Computed values

compound  case  functional  remark  ⁶⁷Zn isotropic hf coupling [MHz]  smallest-magnitude principal component of the zinc-67 hyperfine interaction [MHz]  ⁶⁷Zn hyperfine coupling A_yy (intermediate-magnitude principal value) [MHz]  largest-magnitude principal value of the ⁶⁷Zn hyperfine tensor [MHz]
amorphous form of InGaZnO4  Zn atom (neighbours O at 1.92, 1.96 and 1.99 Å; H at 2.11 Å; nearest metal In at 2.79 Å; 2.11 Å from the defect) at an O vacancy holding one H (charge 0; as H on metal; the missing O was bonded to 1 In and 3 Zn; nearest metals In at 1.6 Å, Zn at 2.2 Å, Zn at 2.3 Å, Zn at 3.0 Å and In at 3.2 Å)  DFT (r2SCAN)  not checked against measurements; a learned potential made the glass; it may ionize in a larger cell; the isotropic part lacks core polarization; this form is never the stable one in HSE06  133  125  129  146